DFT results

Crystal	Case	Method	Remark	Smallest bond length d(Ti–N) [angstrom]	d_max(Ti–N) [angstrom]	Surface–adsorbate Ti–C bond length [angstrom]
clean (100) surface of TiN	surface Ti atom (bonded to 5 N, and to C of the adsorbate; level with the adsorbate-free surface's top heavy atom) beside reacted hexafluorobutadiene (split into C4F5 (on Ti) and F (on Ti)), coverage 0.86 per nm²	r2SCAN+rVV10	other products may be lower	2.13	2.14	2.20